DFT results

Task: estimate the PBE0 result for Si-site Mg neighboring an O vacancy in quartz (SiO$_{2}$) in P3$_{2}$21.
Answer: pairing energy for (Mg$_\text{Si}$–V$_\text{O}$) (q = +1) formed from Mg$_\text{Si}$ (q = -1) + V$_\text{O}$ (q = +2) (> 0 is attractive) 4.18 eV, pairing energy for (Mg$_\text{Si}$–V$_\text{O}$) (q = -1) formed from Mg$_\text{Si}$ (q = -1) + V$_\text{O}$ (q = 0) (> 0 is attractive) 2.83 eV and pairing energy for (Mg$_\text{Si}$–V$_\text{O}$) (q = -2) formed from Mg$_\text{Si}$ (q = -2) + V$_\text{O}$ (q = 0) (> 0 is attractive) 0.57 eV

Task: estimate the r²SCAN with HSE06 band edges result for La on Sr's site in Sr6ScAl(BO3)6 in R-3 (remark: further charges may be stable).
Answer: ZPL energy for hole capture by the 0 charge state 5.71 eV, d$_{FC}$ (hole capture, initial charge state 0) 1.74 eV, average phonon energy for hole capture in charge state 0 89 meV, lower bound on the Huang–Rhys factor S for hole capture in charge state 0 19.5, classical NMP hole-capture barrier (initial charge state 0) 2.25 eV and free-to-bound emission peak (radiative hole capture, initial q = 0) 3.97 eV